First-principles data

## Cu diffusion along the Σ3 (112)[1-10] symmetric tilt grain boundary in fcc Ir
PBEsol results
remark: the same calculation in r2SCAN missed its lab check
solute segregation energy from the preferred site in bulk iridium (negative for binding): -0.20 eV